DFT results

[hybrid DFT (HSE06)] Ba3Sr3Ir3Al2Ga (Cm), -0.8% uniaxial strain along [010]: computed band gap Eg = 0.00 eV
[DFT (PBEsol)] CrSb2 (#34), uniaxial strain ∥ [100]: +1%: distance from Cr to its farthest first-shell neighbor = 2.692 Å, average lateral strain = -0.331 %
[DFT (PBEsol)] Mn4N (#221), under biaxial strain of +3% in the (110) plane (remark: doubtful: the run may have ended in a false, metastable or unconverged electronic or spin state): energy relative to the unstrained structure = 27.02 meV per atom, average in-plane normal stress (+ tensile, − compressive) = 13.42 GPa
[DD-r2SCANH] C11H17NO3 (#1), uniaxial strain ∥ [001]: -1.5%: computed band gap Eg = 7.74 eV